Computed values

compound, space group, functional, result
CuMgVO4, Cmcm, r²SCAN, hole mass (along c) 2.4 m_e; hole mass (along b) 3.0 m_e; hole mass (along a) 7.0 m_e
AgPbH2Cl8, P-1, r2SCAN+rVV10, hole mass (at 3° from [110]) 3.9 m_e; hole mass (at 22° from c) 18 m_e; hole mass (at 18° from [1−11]) 29 m_e
Rb2Zn2TeO6, C2/m, r²SCAN, hole mass (along b) 1.4 m_e; hole mass (at 6° from a) 6.7 m_e; hole mass (at 6° from the normal to the ab plane) 38 m_e
Ta3SBr7, Cm, r2SCAN+rVV10, hole mass (at 19° from c) 5.9 m_e; hole mass (along b) 7.4 m_e; hole mass (at 19° from the normal to the bc plane) 9.8 m_e
KLiMg2Br6, C2/c, r2SCAN+rVV10, hole mass (along a) 8.1 m_e; hole mass (along b) 18 m_e; hole mass (normal to the ab plane) 19 m_e
ordered GeBr1.5Cl0.5, C2/m, r2SCAN+rVV10, hole mass (at 5° from a) 1.1 m_e; hole mass (at 5° from the normal to the ab plane) 1.7 m_e; hole mass (along b) 2.0 m_e
Rb2KNbOF5, I4mm, r²SCAN, hole mass (in the ab plane) 17 m_e
PbInS2Br, P2_1/m, r2SCAN+rVV10, hole mass (along b) 0.23 m_e; hole mass (along c) 3.0 m_e; hole mass (normal to the bc plane) 19 m_e
C22H24CuN14O6, P-1, r2SCAN+rVV10, hole mass (along [101]) 13 m_e
Tl2ThU3O12, R-3m, r²SCAN, hole mass (in the ab plane) 2.4 m_e; hole mass (along c) 4.6 m_e
C12H13N2O8V, P-1, r2SCAN+rVV10, hole mass (at 2° from a) 14 m_e
Cs2Pb2TeSe2, C2/m, r2SCAN+rVV10, hole mass (along b) 0.28 m_e; hole mass (at 18° from [101]) 6.2 m_e; hole mass (along [10−1]) 14 m_e
Li4GaSbO6, C2, r²SCAN, hole mass (at 5° from the normal to the ab plane) 2.5 m_e; hole mass (along b) 3.8 m_e; hole mass (at 5° from a) 4.2 m_e
K6GaAs3, P2_1/m, r2SCAN+rVV10, hole mass (at 3° from the normal to the ab plane) 1.5 m_e; hole mass (along b) 3.3 m_e; hole mass (at 3° from a) 3.7 m_e
Li3YBi2S6, C2/m, r²SCAN, hole mass (at 10° from a) 0.24 m_e; hole mass (at 10° from the normal to the ab plane) 0.92 m_e; hole mass (along b) 1.2 m_e
K2AlBr5, I4mm, r2SCAN+rVV10, hole mass (in the ab plane) 2.2 m_e; hole mass (along c) 5.2 m_e